First-principles data

CaAuO2 (C2/m)
functional: r2SCAN
density of states effective mass for electrons: 0.90 mₑ
effective density of states in the conduction band at 300 K: 2.1e+19 cm^-3
energy separation to the next conduction band: 2.44 eV
mh: 0.69 mₑ
DOS effective mass m*_DOS (holes): 2.4 mₑ
effective density of states for holes at T = 300 K: 9.1e+19 cm^-3

tetragonal Ge2 Mg1 Ru2 Sr1 (P4mm, no. 99)
functional: r2SCAN
Vzz at the Sr nucleus: -4.47 ×10²¹ V/m²
asymmetry parameter of the electric field gradient at Sr: 0.00
modulus of the strontium nuclear quadrupole coupling e²Qq/h: 32.9 MHz
highest zero-field quadrupole resonance frequency of the Sr nuclei: 5.49 MHz
Vzz at the Mg nucleus: -0.24 ×10²¹ V/m²
asymmetry parameter of the electric field gradient at Mg: 0.00